A sheet of VS2 (on the lattice of MoS2) was studied in PBE, where its mean distance to the closest neighbouring atom equals 2.369 Å, its z_max − z_min of the atomic positions equals 2.991 Å and its mean V-site bond distance (CN = 6) equals 2.369 Å.

A sheet of HfSTe (-0.5% biaxial strain in its plane) was studied in PBEsol, where its mean distance to the closest neighbouring atom equals 2.634 Å, its z_max − z_min of the atomic positions equals 3.228 Å, its shortest bond length from S to its first coordination sphere equals 2.516 Å and its distance from S to its farthest first-shell neighbor equals 2.516 Å.

Bi3Te2Se [P3m1] (+1% biaxial strain parallel to (0001), zero out-of-plane strain) was studied in PBE+D3(BJ), where its mean distance to the closest neighbouring atom equals 3.049 Å, its shortest bond length from Se to its first coordination sphere equals 2.923 Å and its distance from Se to its farthest first-shell neighbor equals 2.940 Å.

In2NAs [P3m1] (+1% biaxial strain parallel to (0001), zero out-of-plane strain) was studied in PBEsol, where its mean distance to the closest neighbouring atom equals 2.303 Å, its shortest bond length from In to its first coordination sphere equals 2.170 Å and its distance from In to its farthest first-shell neighbor equals 2.318 Å.

PtVTe4 [P2/m] ([100], [010] shear strain component = +6.75%) was studied in PBE+D3(BJ), where its mean distance to the closest neighbouring atom equals 2.679 Å, its shortest bond length from V to its first coordination sphere equals 2.688 Å and its distance from V to its farthest first-shell neighbor equals 2.734 Å.

RhP4 [Immm] (cell parameters taken from CoP4) was studied in PBE+D3(BJ), where its mean distance to the closest neighbouring atom equals 2.317 Å and its mean Rh-site bond distance (CN = 8) equals 2.453 Å.

Within PBE, GeSi4C5 [R3m] (cell parameters taken from SnSi4C5) is found to have a mean distance to the closest neighbouring atom of 1.949 Å and a mean Ge-site bond distance (CN = 4) of 2.005 Å.

stannite SnHgCu2Se4 [I-42m] ([001], [110] shear strain component = +1.5%) was studied in PBE, where its mean distance to the closest neighbouring atom equals 2.500 Å, its shortest bond length from Hg to its first coordination sphere equals 2.721 Å and its distance from Hg to its farthest first-shell neighbor equals 2.721 Å.